First-principles data

PET-OMat-S (machine-learned potential) run on intermetallic Pd12Ag3Ga (P4/mmm, #123), Pt_Ag defect (site 1 of 2), substitution level 1/6 finished: substitution energy = 0.02 eV
DFT-PBEsol run on yttrium tantalum germanide (YTaGe) (P4/nmm, #129), In_Ge defect, substitution level 1/8 finished: substitution energy = 1.68 eV
PET-OMAD-S (machine-learned potential) run on rhodium indium sulfide (RhIn2S4) (Imma, #74), N_S defect (next to 3 In and 1 Rh), substitution level 1/16 finished: substitution energy = 1.42 eV
DFT (LDA) run on In5N2As3 (Cm, #8), S_N defect, substitution level 1/6 (remark: doubtful: it includes the strain energy of another functional's geometry) finished: substitution energy = -1.24 eV
MACE-MPA-0 (machine-learned potential) run on intermetallic Sc4RhPd3 (P4/mmm, #123), In_Pd defect (next to 6 Pd and 8 Sc), substitution level 1/12 finished: substitution energy = 1.19 eV
DFT-PBEsol run on B2 nickel monoaluminide (Pm-3m, #221), Re_Ni defect, substitution level 1/16 finished: substitution energy = 1.45 eV
DFT-r2SCAN run on intermetallic MgTiPt6 (P4/mmm, #123), W_Ti defect, substitution level 1/4 finished: substitution energy = 2.48 eV
DFT-PBEsol run on ordered AgGaS1.5Te0.5 (C2, #5), Br_S defect (site 1 of 2), substitution level 1/12 finished: substitution energy = 1.08 eV
DFT (LDA) run on calcium yttrium sulfide (Ca5Y3S8) (R-3m, #166), Pb_Ca defect (site 1 of 3), substitution level 1/10 (remark: doubtful: it includes the strain energy of another functional's geometry) finished: substitution energy = 4.23 eV
optB86b-vdW run on zincblende cadmium sulphide (F-43m, #216), Ni_Cd defect, substitution level 1/16 (remark: doubtful: it includes the strain energy of another functional's geometry) finished: substitution energy = 1.63 eV
DFT-r2SCAN run on intermetallic MnAl12 (Im-3, #204), Ag_Mn defect, substitution level 1/4 (remark: doubtful) finished: substitution energy = 1.97 eV
DFT-PBEsol run on wurtzite-derived beryllium silicon nitride, Pt_Be defect, substitution level 1/8 finished: substitution energy = 7.50 eV